First-principles data

HSEsol predicts that Ni2Pd2Cu in Cmcm has a density of states within about 0.2 eV of the Fermi level of 0.289 states/eV per atom, a spin polarisation near the Fermi level of -27.02 % and a largest spin moment on one atom of 1.052 μB. r²SCAN gives Al3Cu2CoTaScLi in Pm (+0.8% biaxial strain in the (001) plane) a volume of 15.1 Å³ per atom. HSE06 gives Bi2Au3KRb2 in R-3m a calculated band gap of 1.51 eV. PBEsol gives Al3GaNi4La2 in P-4m2 a volume of 17.1 Å³ per atom.